DFT results

Substitutional chlorine on the lutetium site in cubic Al2Lu intermetallic (Fd-3m, No. 227) was studied in r2SCAN meta-GGA, where its relaxation volume V_rel calculated with a supercell of 192 lattice sites equals 4.5 Å3, its minimum interatomic distance between the defect atom and Lu equals 3.02 Å and its QTAIM charge of the Cl defect atom equals -0.87 e.
Substitutional carbon on the nitrogen site neighboring an aluminum monovacancy in 2H-aluminum nitride (ground-state configuration in each charge state) was studied in r2SCAN meta-GGA (remark: the pair may not be bound; not checked against measurements), where its relaxation volume at charge -3, Fermi level at the top of the valence band equals 9.2 Å3, its relaxation volume in charge state -3 with the Fermi level at the conduction band minimum equals -11.0 Å3, its biaxial strain coefficient of the formation energy ((001) plane, tensile strain positive) in charge state -3, Fermi energy at the valence-band maximum equals -541 meV/%, its strain sensitivity of the defect formation energy under [100] uniaxial tensile stress, signed minimum over orientations (q = -3, Fermi level at VBM) equals -225 meV/% and its max ∂E_form/∂ε for [100] uniaxial stress, tension positive, maximum taken over orientations, charge state q = -3, ε_F = VBM equals -177 meV/%.
Substitutional fluorine on the oxygen site in monoclinic HZO (HfZrO4) (Pc, No. 7) (ordered alloy, lowest-energy configuration for each charge state) was studied in HSE06 hybrid DFT (remark: not checked against measurements), where its relaxation volume at charge -1, Fermi level at the top of the valence band equals 4.7 Å3, its relaxation volume in charge state -1 with the Fermi level at the conduction band minimum equals 3.0 Å3, its biaxial strain coefficient of the formation energy ((001) plane, tensile strain positive) in charge state -1, Fermi energy at the valence-band maximum equals -2 meV/% and its linear coefficient of E_f(ε) for uniaxial stress in the [100] direction, ε > 0 in tension, charge state -1, ε_F at the VBM equals 19 meV/%.
Within DD-r2SCAN, substitutional lithium on the gallium site in β-gallium(III) oxide (C2/m, No. 12) (ground-state configuration in each charge state) (remark: not checked against measurements) is found to have a V_rel (q = 0) of 2.6 Å3.
An iridium self-interstitial in orthorhombic iridium monosilicide (IrSi) (Pnma, No. 62) (lowest-energy non-dumbbell interstitial found, in an open site) was studied in r2SCAN meta-GGA (remark: the perfect crystal would probably distort at 0 K; the crystal distorts easily, so it may depend on the cell), where its relaxation volume V_rel calculated with a supercell of 96 lattice sites equals 18.6 Å3 and its QTAIM charge of the Ir interstitial atom equals -1.86 e.
Within r2SCAN meta-GGA, an interstitial iridium atom in alpha-quartz silica (ground-state configuration in each charge state) (remark: not checked against measurements) is found to have a relaxation volume at charge +1, Fermi level at the top of the valence band of 20.1 Å3 and a relaxation volume in charge state +1 with the Fermi level at the conduction band minimum of 35.0 Å3.
An interstitial magnesium atom in monoclinic IGZO (InGaZnO4) (P2/m, No. 10) (ordered cations, minimum-energy point on the diffusion path) was studied in DFT (PBEsol) (remark: not checked against measurements), where its relaxation volume at charge +2, Fermi level at the top of the valence band equals 19.9 Å3 and its relaxation volume in charge state +2 with the Fermi level at the conduction band minimum equals 26.5 Å3.
An interstitial magnesium atom in zincblende indium phosphide (in the lowest-energy configuration along its migration path) was studied in r2SCAN meta-GGA (remark: this method missed its lab check), where its relaxation volume at charge +2, Fermi level at the top of the valence band equals 19.5 Å3 and its relaxation volume in charge state +2 with the Fermi level at the conduction band minimum equals 46.8 Å3.